According to r²SCAN, GaAlAs2 in the P-4m2 structure with 6.25% substitution of Al by Mg (6.8×10²⁰ cm⁻³) (ordered alloy phase, periodic dopants in the neutral charge state, undoped r2SCAN lattice vectors, spin-orbit effects omitted) (remark: not checked against measurements) has a rigid-band E_V − E_F of the undoped host at the same hole density of 0.186 eV and a N(E_F) of the undoped host with rigid bands at the same hole concentration of 5.9e+21 per eV per cm³.

At the r²SCAN level, an In atom (bonded to 6 O; 3.64 Å from the defect) (the lower in coupling of 2 such) at an O vacancy (charge 0; the missing O was bonded to 3 In; nearest metals In at 1.6 Å, In at 1.9 Å, In at 2.1 Å, In at 3.6 Å and In at 3.6 Å) in amorphous In-Zn-O with In:Zn = 5:1 (remark: such values missed their lab check, which had only other elements; a learned potential made the glass) shows a C_Q(¹¹⁵In) of 126 MHz and a η (EFG) of 0.77.

According to LC-ωPBE-D3(BJ)/SMD//B3LYP-D4, Si-O bond breaking by acid hydrolysis (H3O⁺, aqueous) in the Si(CH3)3-OH cluster model of a low-dielectric-constant organosilicate (reactants plus 3 explicit H2O, etchant conc. 1 M, direct non-adduct route) (remark: this method missed its lab check; a structure keeps a stray imaginary mode; probably too high, as the hydronium must stay beside the bond) has a Gibbs free energy of the product complex relative to the separated reactants at 25 °C of 27.1 kJ/mol.

According to r2SCAN+rVV10 on rev-vdW-DF2 geometries, an ordered monolayer of the thiol C11H22S (R-SH → RS* + H*, R = undec-10-enyl, H* on a surface anion) on clean rutile TiO2 (110) surface (remark: this kind of calculation missed its lab check; sensitive to the slab's thickness; at one density or more, not every molecule is bonded to the surface; at one density or more, protons moved, so the layer isn't quite the equation's product) has a most stable coverage by energy per molecule (among 2.61, 3.49 and 5.23) of 2.61 molecules/nm².

At the DD-PBE0 on HSE06 geometries level, silicon substituting for hafnium neighboring tungsten substituting for hafnium in monoclinic hafnia [P21/c] (charge +1, spin 1/2, about C1 symmetry, nucleus: Hf with 7 O at 2.04 to 2.25 Å, 3.42 Å from the atom with the most spin) (remark: hardly checked against measurements for such a metal; the isotropic part lacks core polarization) shows a Hf-177 isotropic HFCC of 14.1 MHz and a ¹⁷⁷Hf dipolar HFC A_dip (A∥ = A_iso + 2A_dip) of 0.44 MHz.

At the r2SCAN+rVV10//rev-vdW-DF2 level, COOH(ads) on CH2CHCH2-precovered Ir(211) with a CH2CHCH2 areal density of 1.8 × 10^14 cm⁻² (1.09 nm² of surface per periodic cell) (remark: the same calculation in rev-vdW-DF2 missed its lab check on clean surfaces) shows a formation energy relative to H2O(g), CH4(g) and H2(g) of 0.79 eV and an E_ads − E_ads(clean surface), positive if weaker of 0.14 eV.

At the collision-limit rate theory on r2SCAN-D4//ωB97X-D3(BJ) level, gas-phase ligand exchange between WH2Br3 and BH3 to form WH3Br2 and BH2Br (remark: not checked against measurements; no saddle was found, and the real rate may be far lower; strong spin-orbit coupling is left out) shows an upper bound on log10(k_∞/cm³ molecule⁻¹ s⁻¹) at 100 °C of -12.9, an upper bound on log10(k_∞/cm³ molecule⁻¹ s⁻¹) at 200 °C of -11.9, an upper bound on log10(k_∞/cm³ molecule⁻¹ s⁻¹) at 300 °C of -11.3 and an upper bound on log10(k_∞/cm³ molecule⁻¹ s⁻¹) at 400 °C of -10.8.

At the PBEsol ΔSCF on r2SCAN+rVV10 geometries level, a C atom (in C2H5; bonded to 3 H and C) of reacted ZnEt2 (split into C2H5Zn (on N) and C2H5 (on Si)) on bare β-Si3N4(10-10) (coverage 0.76 per nm²) (remark: its lab check passed, but had no case like this; other products may be lower) shows a C 1s core ionization energy (relative to the vacuum level of the surface with no adsorbate, calibrated using one experimental peak) of 290.43 eV.

At the HSE level, gallium substituting for zirconium neighboring tantalum substituting for zirconium in monoclinic zirconium dioxide [P21/c] (charge +1, spin 1/2, about C1 symmetry, nucleus: Zr with 7 O at 2.04 to 2.30 Å, 2.3 Å from the atom with the most spin) (remark: a lower, rearranged state exists) shows a ⁹¹Zr quadrupole coupling constant C_Q of -30.3 MHz, a quadrupole asymmetry parameter of 0.83, a net spin within the atom's Voronoi cell of -0.010 electrons, a N_s↑ − N_s↓ in the atom's PAW sphere of -0.002 electrons, a p-projected spin magnetization within the atom's PAW sphere of -0.001 electrons and an integrated d spin density inside the atomic PAW sphere of -0.007 electrons.

At the GGA-PBEsol level, the band of the Ge-N stretch of N bonded to two C and Ge (mixed with the skeletal bend at N bonded to two C and Ge; the higher in wavenumber of 2 such; one mode per cell) at the reacting site after the step Ge-H* + Hf(NEtMe)4 → Ge-NEtMe* + HfH(NEtMe)3 on H-passivated Ge(100)-2×1 surface made up of H–Ge–Ge–H dimers (cell covering 1.3 square nanometres) (remark: not checked against measurements; the product may have lower forms) shows an infrared band strength per cell for out-of-plane polarisation of 5.7 km/mol.

At the r2SCAN on HSE06 geometries level, aluminum substituting for silicon neighboring hydrogen at an interstitial site in hafnium orthosilicate [I41/amd] (charge +1, spin 1/2, about C1 symmetry, nucleus: O with 1 Si at 1.63 Å and 2 Hf at 2.12 to 2.33 Å, 2.67 Å from the atom with the most spin) (remark: in a test radical the isotropic part was over 25% off the all-electron value) shows a ¹⁷O Fermi contact term of -11.8 MHz and an anisotropic part b of the ¹⁷O hyperfine interaction (A∥ = a_iso + 2b) of -12.9 MHz.

According to ωB97M-V/SMD//B3LYP-D4, Si-O bond breaking by H3PO4(aq) plus H3O⁺(aq) in SiO2 modeled as a Si(OSiH3)2F-OSiH3 cluster (extra explicit H2O: 3, etchant: 1 mol/L, preassociated, mechanism: associative) (remark: this method missed its lab check) has an E_elec(PC) rel. to isolated reactants of -34.4 kJ/mol.

At the LAK with a full core hole on r2SCAN geometries level, an O atom (of a hydroxyl; neighbours Ga at 1.90 Å (which has 5 O), In at 2.08 Å (5 O); H at 0.966 Å; 0.97 Å from the defect) at interstitial H (charge +1; as a hydroxyl; nearest metals In at 2.5 Å, Ga at 2.5 Å, Ga at 2.7 Å, Ga at 3.1 Å and Ga at 3.1 Å) in amorphous In-Ga-O with In:Ga = 1:1 (spectrum broadened by 1 eV, photon energies calibrated using the experimental ZnO peak) (remark: not checked against measurements; a learned potential made the glass; includes a lasting rearrangement of the glass) shows an O K-edge absorption intensity at the top of peak 1 of 3 (as a cross section) of 1.33 Mb, an oxygen K-edge photoabsorption cross section at peak 2 of 3 of 0.61 Mb and an O K-edge absorption cross section at the 3rd of 3 peaks of 0.56 Mb.

At the DD-PBE0 on HSE06 geometries level, F on O's site next to S on O's site in alpha-quartz SiO2 [P3221] (charge 0, spin 1/2, about C1 symmetry, nucleus: O with 2 Si at 1.61 Å, 5.04 Å from the atom with the most spin) (remark: this charge is never the stable one) shows a ¹⁷O Fermi contact term of -3.24 MHz, an anisotropic part b of the ¹⁷O hyperfine interaction (A∥ = a_iso + 2b) of -0.47 MHz, a ¹⁷O C_Q of -5.68 MHz and a net spin within the atom's Voronoi cell of 0.006 electrons.

At the PBEsol (partly with r2SCAN force constants) + T-matrix and Boltzmann transport level, gold substituting for indium in bixbyite indium(III) oxide (In position of site symmetry S6, charge state 0, defect density 1E20/cm³) (remark: the same calculation in r2SCAN missed its lab check) shows a lattice thermal conductivity at 300 K with defect scattering from the mass difference only of 11.8 W/(m K) and a lattice thermal conductivity at 300 K with defect scattering from force-constant changes only of 11.9 W/(m K).

According to r2SCAN+rVV10//rev-vdW-DF2, the elementary step Al(C2H5)2(acac)(ads) → Al(C2H5)2(ads) + acac(ads) on NiAl(100) with Al termination (acac: acetylacetonate) (remark: the same calculation in rev-vdW-DF2 missed its lab check; only an estimate, as no saddle converged) has a barrier height from the adsorbed reactant to the transition state of 1.20 eV and a transition-state energy relative to the gas-phase reactant of -2.37 eV.

At the ωB97M-V/SMD//B3LYP-D4 with no outer waters level, [RhCl3(H2O)3]⁰(aq) (singlet state, octahedral geometry) shows a highest occupied orbital eigenvalue ε_H of -9.672 eV, a LUMO energy level (E_LUMO, potentially a diffuse state) of -0.545 eV, a continuum solvation free energy ΔG_solv of -126.8 kJ/mol and a dipole magnitude of 6.23 D.

According to ωB97M-V//r2SCAN+rVV10, the etch reaction GaF3(s) + 2 THF(g) → GaF3(THF)2(g) of bulk GaF3 [R-3c] (remark: only r2SCAN+rVV10 has a lab check's verdict) has an energy of the overall reaction per atom removed of 0.46 eV.

According to r2SCAN on HSE06 geometries, sodium substituting for zinc neighboring sodium substituting for zinc in zincite (zinc(II) oxide) (charge -1, spin 1/2, about Cs symmetry, nucleus: Zn with 4 O at 1.94 to 1.98 Å, 1.98 Å from the atom with the most spin, mean of 2 alike) has a ⁶⁷Zn electric quadrupole coupling e²qQ/h of 11.5 MHz and a net spin within the atom's Voronoi cell of 0.012 electrons.

According to r2SCAN on r2SCAN+rVV10 geometries, a surface Si atom (bonded to 3 Ge, and to C of the adsorbate; 0.4 Å below the adsorbate-free surface's top heavy atom) beside reacted AlMe2(OiPr) (split into C4H10AlO (on Ge and Si) and CH3 (on Si)) on clean Si0.5Ge0.5(100)-p(2×2) with buckled dimers (adsorbed at a surface density of 0.82 × 10¹⁴ per cm²) (remark: one random arrangement of the alloy; other products may be lower) has a ground-state Bader charge of Si of 1.04 e and a Q_Bader of Si (final state, incl. core-hole charge) of 0.01 e.

According to HSE, calcium substituting for yttrium neighboring calcium substituting for yttrium in bixbyite yttria (charge -1, spin 1/2, on the Y site with 6 O at a mean 2.28 Å and the Y site with 6 O at a mean 2.28 Å, about C1 symmetry, nucleus: Ca with 6 O at 2.30 to 2.49 Å, part of the defect, 2.49 Å from the atom with the most spin) (remark: this charge is never the stable one) has a C_Q(⁴³Ca) of -4.08 MHz, a quadrupole asymmetry parameter of 0.44, a net spin within the atom's Voronoi cell of -0.003 electrons, a N_s↑ − N_s↓ in the atom's PAW sphere of -0.001 electrons and an integrated d spin density inside the atomic PAW sphere of -0.002 electrons.

At the DD-r2SCAN level, Pb on Al's site in α-Al2O3 [R-3c] (net spin 0 μB at charge +1 and 1 μB at charge 0) shows a charge-state transition level (1+/0) referenced to the VBM of 5.23 eV and a donor ionization energy (1+/0) of 4.92 eV.

According to HSE06 (partly with r2SCAN force constants) + T-matrix and Boltzmann transport, arsenic substituting for tellurium in zinc-blende ZnTe (defects of charge -1 at 1 × 10²⁰ cm⁻³, no scattering by free electrons or holes) (remark: the same calculation in r2SCAN missed its lab check on dopants that give free carriers) has an avg. phonon-defect scattering rate (ΔM only, f = 0.5 THz) of 0.015 ns⁻¹, an avg. phonon-defect scattering rate (ΔM only, f = 1 THz) of 0.32 ns⁻¹, an avg. phonon-defect scattering rate (ΔM only, f = 1.5 THz) of 3.0 ns⁻¹ and an avg. phonon-defect scattering rate (ΔM only, f = 2 THz) of 7.9 ns⁻¹.

At the HSE level, platinum on a lattice site neighboring fluorine at an interstitial site in diamond cubic silicon (lowest-energy configuration for each charge state) shows a formation energy relative to the unstrained crystal at -1.5% hydrostatic volume strain, charge +1, Fermi energy at the valence band edge of 65 meV, a formation energy relative to the unstrained crystal at +1.5% hydrostatic volume strain, charge +1, Fermi energy at the valence band edge of -66 meV, a formation energy relative to the unstrained crystal at -2% biaxial strain in the (001) plane, most stable orientation, defect charge +1, Fermi energy at the valence band edge of 154 meV, a formation energy relative to the unstrained crystal at +2% biaxial strain in the (001) plane, most stable orientation, defect charge +1, Fermi energy at the valence band edge of 17 meV, a ΔE_form (-1% strain, uniaxial stress ∥ [110], q = +1, E_F at VBM, most stable orientation) of 37 meV and a ΔE_form (+1% strain, uniaxial stress ∥ [110], q = +1, E_F at VBM, most stable orientation) of -50 meV.